Within HSE06 on r²SCAN geometries, an H atom (neighbours Ga at 1.60 Å (which has 3 O); nearest O at 2.67 and 2.68 Å) at an O vacancy holding one H (charge 0; as H on metal; the missing O was bonded to 1 In and 2 Ga; nearest metals Ga at 2.0 Å, Ga at 2.3 Å, In at 2.4 Å, In at 2.7 Å and In at 3.5 Å) in non-crystalline In-Ga oxide of metal composition In:Ga = 1:1 (remark: not checked against measurements; a learned potential made the glass; this form is never the stable one in HSE06) is found to have an isotropic ¹H HFCC of 48.2 MHz, a smallest-magnitude principal value of the ¹H hyperfine tensor of 43.3 MHz, a principal value of A(¹H) with the second-largest magnitude of 44.8 MHz and a ¹H hyperfine interaction along the principal axis of strongest coupling of 56.7 MHz.
An H that isn't a hydroxyl's at an O vacancy holding one H (charge 0; with one electron trapped on metals) in a-In–Ga–Zn–O with cation ratio In:Ga:Zn = 1:1:2 was studied in HSE06 on r²SCAN geometries (remark: not checked against measurements; a learned potential made the glass; such forms are almost never the stable ones; some sites may ionize in a larger cell; some sites have a separate and much higher structure than the next lower charge's), where its ⟨a_iso(¹H)⟩ over 22 sites equals 38 MHz, its A_iso(¹H) (min. of 22 sites) equals 3.0 MHz, its ¹H isotropic hyperfine parameter (upper end of the range over 22 sites) equals 209 MHz, its site-to-site variation in the isotropic ¹H hyperfine coupling (1σ, 22 sites) equals 50 MHz, its ¹H isotropic hfc, mean over 4 sites where it bonds to 1 Ga and 1 Zn equals 27 MHz and its ¹H isotropic hfc, mean over 3 sites where it bonds to 1 In and 1 Zn equals 53 MHz.